DFT results

An O atom (neighbours Ga at 1.85 Å (which has 4 O), Zn at 1.93 Å (4 O), In at 2.11 Å (5 O), Zn at 2.41 Å (5 O)) in low-density a-InGaZnO₄ (ρ = 5.53 g/cm³) (defect-free, quenched sample 2) was studied in r2SCAN ΔSCF (remark: not checked against measurements; a learned potential made the glass), where its O 1s core-level shift (CLS) from the mean O binding energy in the pristine film equals -0.09 eV.

Within r2SCAN ΔSCF, Ge_Al in α-aluminum(III) oxide [R3̄c] (charge +1, atom: O with 1 Ge at 1.85 Å and 3 Al at 1.89 to 2.02 Å, 1.8 Å from the defect) (remark: such values missed their lab check) is found to have an O 1s core-level shift relative to the perfect crystal of 0.87 eV, an initial-state term of ΔE_B(O 1s) (defective minus perfect crystal) of 1.17 eV and a final-state contribution to the O 1s core-level shift relative to the perfect crystal of -0.30 eV.

Within r2SCAN ΔSCF, Al on Si's site in ZrSiO4 [I41/amd] (charge -1, atom: O with 1 Al at 1.73 Å and 2 Zr at 2.04 to 2.20 Å, 1.7 Å from the defect) (remark: such values missed their lab check) is found to have an O 1s core-level shift relative to the perfect crystal of -1.15 eV, an initial-state term of ΔE_B(O 1s) (defective minus perfect crystal) of -0.97 eV and a final-state contribution to the O 1s core-level shift relative to the perfect crystal of -0.18 eV.

Be on Hf's site in monoclinic HfO2 [P21/c] (charge -2, atom: O with 3 Hf at 2.07 to 2.13 Å, 2.3 Å from the defect) was studied in r2SCAN ΔSCF (remark: such values missed their lab check), where its O 1s XPS chemical shift vs. the equivalent site in the defect-free crystal equals -1.16 eV, its O 1s core-level shift with respect to the site-averaged pristine bulk value equals -0.91 eV, its O 1s initial-state CLS vs. the equivalent site in defect-free bulk equals -1.11 eV and its screening contribution to the O 1s binding-energy shift with respect to the corresponding site in the pristine crystal equals -0.05 eV.